Computed values

formula	space group	system	theory	remark	result
α-cristobalite SiO2(101) with 4.9 single silanols per nm²	-	band of the bend of OH bonded to Si (mixed with the Si-O stretch of OH bonded to Si; motion of the slab's own bonds; the 2nd highest in wavenumber of 3 such; one mode per cell) at the reacting site after the step Ge-O-H* + HfCl4 → Ge-O-HfCl3* + HCl (earlier: GeCl4 binds at O-H and loses Cl as HCl, then H2O replaces the grafted group's Cl with OH, releasing HCl (three times)), 1.6 nm² cell	r2SCAN+rVV10	not checked against measurements; the product may have lower forms	integrated IR absorption intensity per cell, polarised along the surface normal 3.4 km/mol
3C-SiC	F-43m	Rh on Si's site, 3C polytype, charge 0, spin 1/2, about C3v symmetry, nucleus: Rh with 4 C at 1.99 to 2.03 Å, part of the defect and with the most spin	r2SCAN on HSE06 geometries	-	site spin magnetisation (Voronoi-cell integration) 0.252 electrons